Compound & Theory & Remark & Percentage of 2-coordinated O [%] & Percentage of 3-coordinated O [%] & Percentage of 4-coordinated O [%] & Percentage of 5-coordinated O [%] \\
\hline
amorphous indium-aluminum-zinc oxide with a cation ratio of In:Al:Zn = 3:1:2 & DFT (r2SCAN) & a learned potential made the glass; not checked against measurements & 0 & 38 & 61 & 1 \\
amorphous Ga-Zn oxide (Ga:Zn = 2:1) & DFT (r2SCAN) & a learned potential made the glass & 2 & 82 & 16 & 0 \\